DFT results

cubic pyrochlore Ca2O7Ta2 was studied in the RPA on formation and cohesion (on r2SCAN's orbitals), where its cohesive energy by the RPA equals 6.57 eV per atom and its formation energy by the RPA equals -3.26 eV per atom.

Within the RPA on formation and cohesion (on r2SCAN's orbitals), AgAsSe [Pnma] is found to have a cohesive energy by the RPA of 2.69 eV per atom.

Within the RPA on formation and cohesion (on r2SCAN's orbitals), BaO5Ti2 [Pnma, #62] is found to have a cohesive energy by the RPA of 6.22 eV per atom.

CuNi3 [Pm-3m, #221] was studied in the RPA on formation and cohesion (on r2SCAN's orbitals), where its cohesive energy by the RPA equals 4.01 eV per atom and its formation energy by the RPA equals -0.001 eV per atom.

Within the RPA on formation and cohesion (on r2SCAN's orbitals), BiScO4 [P2/c] is found to have a cohesive energy by the RPA of 4.86 eV per atom and a formation energy by the RPA of -2.15 eV per atom.

Mg3Te2Se [Cc] was studied in the RPA on formation and cohesion (on r2SCAN's orbitals), where its cohesive energy by the RPA equals 3.05 eV per atom and its formation energy by the RPA equals -1.23 eV per atom.

Within the RPA on formation and cohesion (on r2SCAN's orbitals), Hf2Zn [I4/mmm] is found to have a cohesive energy by the RPA of 4.75 eV per atom and a formation energy by the RPA of -0.15 eV per atom.

Within the RPA on formation and cohesion (on r2SCAN's orbitals), F2Sr2Te [I4/mmm, #139] is found to have a cohesive energy by the RPA of 4.66 eV per atom and a formation energy by the RPA of -3.31 eV per atom.

AlHfPd [Amm2, #38] was studied in the RPA on formation and cohesion (on r2SCAN's orbitals), where its cohesive energy by the RPA equals 5.03 eV per atom and its formation energy by the RPA equals -0.649 eV per atom.

Within the RPA on formation and cohesion (on r2SCAN's orbitals), PdSbSr [P-6m2, #187] is found to have a cohesive energy by the RPA of 3.58 eV per atom and a formation energy by the RPA of -0.96 eV per atom.

Within the RPA on formation and cohesion (on r2SCAN's orbitals), Co4Si3Zn [R3, #146] is found to have a cohesive energy by the RPA of 4.23 eV per atom.

Within the RPA on formation and cohesion (on r2SCAN's orbitals), Ba3O7Sc2 [I4/mmm, #139] is found to have a cohesive energy by the RPA of 5.58 eV per atom and a formation energy by the RPA of -3.04 eV per atom.

CaGeZn [P-6m2, #187] was studied in the RPA on formation and cohesion (on r2SCAN's orbitals), where its cohesive energy by the RPA equals 2.70 eV per atom and its formation energy by the RPA equals -0.523 eV per atom.

Within the RPA on formation and cohesion (on r2SCAN's orbitals), Mg2Rh [I4/mmm, #139] is found to have a cohesive energy by the RPA of 3.19 eV per atom and a formation energy by the RPA of -0.395 eV per atom.

cubic BAs [F-43m] was studied in the RPA on formation and cohesion (on r2SCAN's orbitals), where its cohesive energy by the RPA equals 4.37 eV per atom.

Within the RPA on formation and cohesion (on r2SCAN's orbitals), double perovskite AlO6Sr2Ta is found to have a cohesive energy by the RPA of 6.30 eV per atom and a formation energy by the RPA of -3.40 eV per atom.